Calculated properties

HSE06 predicts that Ca4AsSeSCl (I-4m2) (remark: doubtful: it includes the strain energy of another functional's geometry) has an energy of mixing from Ca4AsS2Cl and Ca4AsSe2Cl in the I4/mmm structure of 1.383 meV/atom.